DFT results

## Zn2SnGeN4 (Pc, #7)
r²SCAN, with faces that PET-OMat relaxed and DFT didn't results
formation energy of a 5 nm particle, from slabs that a learned potential alone relaxed: -0.059 eV per atom